{"compound": "Sc8Hf7WN16", "space_group": "R-3m", "method": "r2SCAN meta-GGA", "shear modulus [GPa]": 181, "elastic modulus [GPa]": 437}
{"compound": "KBC7", "space_group": "#6", "method": "r2SCAN meta-GGA", "bulk modulus K [GPa]": 98}